Fe1 O3 Y1 (space group P6_3/mmc) (+4.5% equibiaxial strain in (0001), other strain components zero) was studied in DFT (LDA) (remark: not the ground state), where its theoretical band gap equals 0.00 eV. Experimentally, Fe1 O3 Y1 (Pnma) has a band gap of 2.6 eV (n-type).
Ba2 O6 Sn1 Ti1 (space group Pmm2) ((001) in-plane biaxial strain of -1.5%) was studied in r²SCANh, where its theoretical band gap equals 3.41 eV.